Calculated properties

Q: What does rev-vdW-DF2 give for the band of the Si-O stretch of OH bonded to Si (mixed with the bend of OH bonded to Si; motion of the slab's own bonds; one mode per cell) at the reacting site before the step O-MoCl3(OH)* + H2O → O-MoCl2(OH)2* + HCl (earlier: MoCl5 binds at O-H and loses Cl as HCl, then H2O replaces the grafted group's Cl with OH, releasing HCl) on SiO₂(101) (α-cristobalite, 4.9 single silanols/nm²) (A_cell = 1.6 nm²) (remark: not checked against measurements)?
A: The integrated IR absorption intensity per cell, polarised along the surface normal is 25 km/mol.